First-principles data

trigonal Al6Cu2Mo [P-3m1], tungsten at the molybdenum position, 1 in 4 / SCAN (remark: doubtful: it includes the strain energy of another functional's geometry) / substitution energy E_sub: 0.76 eV
TaCu2 [P6/mmm], (11-20) surface, 10.5 Å film / rev-vdW-DF2 (remark: doubtful: it includes the strain energy of another functional's geometry) / surface energy per unit area: 2.43 J/m^2
monoclinic AgAuSn8 [P2/c] / DFT (r2SCAN) / density of states within about 0.4 eV of the Fermi energy: 0.408 states/eV per atom
orthorhombic Al2Bi8InPbSr4 [Pmm2] / DFT (PBEsol) / density of states within about 0.4 eV of the Fermi energy: 0.449 states/eV per atom
monoclinic Al13CoNb12 [P2/m], far pair / r2SCAN+SOC (remark: doubtful: it includes the strain energy of another functional's geometry) / E_int of the pair (< 0 for attraction): 0.214 eV
(100)-oriented orthorhombic Ag6La5Sr surface [Cmmm], 8.0 Å film / HSE12s (remark: doubtful: it includes the strain energy of another functional's geometry) / surface energy per unit area: 0.74 J/m^2
Cs5AgBr4 [I4/mmm], (110) surface, 7.2 Å film / DFT (r2SCAN) / ionization potential (IP): 3.66 eV
trigonal Br6CaCsIn [P312] / PET-OMat-S (machine-learned potential) / V/N: 42.5 Å3/atom
tetragonal GeInZr4 [P4/mcc] / r2SCAN+D3(BJ)-ATM / density of states within about 0.4 eV of the Fermi energy: 0.827 states/eV per atom
tetragonal Al5FeHf [P4/mmm], molybdenum at the iron position, 1 in 4 / DFT (r2SCAN) / substitution energy E_sub: 1.30 eV
rhombohedral Ga3InO8Sr2 [R-3m] / r2SCANh / calculated band gap: 3.39 eV
(010)-oriented monoclinic AlO3Sc surface [P21/m], 11.3 Å film / hybrid DFT (HSE06) / surface energy per unit area: 1.60 J/m^2
monoclinic AlGa6N7 [Cm], neutral gallium vacancy defect (site 1 of 6), 28-atom cell / DFT (PBEsol) / total spin moment per cell: 3 μB / maximum local spin moment: 0.528 μB
cubic In2NSc6 [Fm-3m], neutral interstitial hydrogen atom, 36-atom cell / hybrid DFT (HSE06) / density of states within about 0.4 eV of the Fermi energy: 0.741 states/eV per atom
InGa2TeSe2 [Cm], sheet, 2 layers / HSE12s (remark: doubtful) / EA: 3.73 eV
tetragonal InRh2Si [P4/mmm] / DFT (r2SCAN) / density of states within about 0.4 eV of the Fermi energy: 0.297 states/eV per atom
rhombohedral Al3CoCu [R3m], lead at the aluminum position (next to 3 Co), 1 in 21 / DFT (PBEsol) / density of states within about 0.4 eV of the Fermi energy: 0.653 states/eV per atom / spin polarization near EF: -28.52 % / total spin moment per cell: 6.624 μB / maximum local spin moment: 1.286 μB
tetragonal ClOPu [P4/nmm] / PBEsol+U+SOC / maximum local spin moment: 4.682 μB / largest orbital moment magnitude on any atom: 3.665 μB
monoclinic InNTi3 [C2/m], silicon at the indium position, 1 in 6 / hybrid DFT (HSE06) (remark: doubtful: it includes the strain energy of another functional's geometry) / substitution energy E_sub: -0.84 eV
(100)-oriented tetragonal GaNbZn surface [P4/nmm], 9.2 Å film / optB86b-vdW / calculated band gap: 0.00 eV
(100)-oriented γ-O2Te surface [P212121], 10.7 Å film / DFT-LDA / calculated band gap: 2.73 eV; vs experimental value: bulk O2Te (amorphous): optical gap 3.79 eV (bulk glass)
triclinic AsS5ScY5 [P1] / DFT (r2SCAN) / crystal density: 4.742 g/cm3 / average nearest-neighbour interatomic distance: 2.721 Å / a: 6.771 Å / b lattice parameter: 6.773 Å / unit-cell edge length c: 6.775 Å / avg. distance from Sc to its 6 NNs: 2.702 Å
hexagonal FeGe3Mn5 [P63/mcm] / hybrid DFT (HSE06) / density of states within about 0.4 eV of the Fermi energy: 0.388 states/eV per atom / spin polarization near EF: -29.75 % / maximum local spin moment: 3.838 μB
tetragonal CaNSnY2 [P4/mmm], neutral tin self-interstitial, 30-atom cell, from the pure elements / TM (remark: doubtful: it includes the strain energy of another functional's geometry) / formation energy: 1.79 eV
trigonal PtSTe3Ti [P3m1], neutral platinum on the titanium site, 24-atom cell, from the pure elements / rVV10 / formation energy: 2.06 eV
chalcopyrite CuGaTe2 [I-42d], Ge substituting for Te, 1 in 16 / BEEF-vdW (remark: doubtful: it includes the strain energy of another functional's geometry) / substitution energy E_sub: 1.40 eV
orthorhombic CdGe2O7Sn [Imma], silicon at the germanium position (site 1 of 2), 1 in 8 / DFT (PBEsol) / calculated largest Eg near the Fermi energy: 0.760 eV / calculated E_LUMO − E_HOMO: 0.760 eV
cubic MgRhScZn [F-43m], platinum at the rhodium position, 1 in 8 / OFR2 / density of states within about 0.4 eV of the Fermi energy: 0.586 states/eV per atom
NiSi [Pmmn], (100) surface, 5.9 Å film / DFT (PBEsol) / density of states within about 0.2 eV of the Fermi energy: 0.374 states/eV per atom
BeSiSb2 [I-42d] / SevenNet-l3i5+D3(BJ) (machine-learned potential) / Voigt–Reuss–Hill shear modulus: 28.82 GPa / VRH Young's modulus: 77.01 GPa / elastic stiffness coefficient c11: 102.8 GPa / elastic stiffness coefficient c12: 66.98 GPa / elastic stiffness coefficient c13: 65.50 GPa / elastic stiffness coefficient c33: 103.7 GPa
TiSi2NbC4 [P3m1] / SOGGA / density of states within about 0.4 eV of the Fermi energy: 0.270 states/eV per atom
tetragonal Al3Pt12Ta [P4/mmm] / DFT (PBEsol) / density of states within about 0.4 eV of the Fermi energy: 0.437 states/eV per atom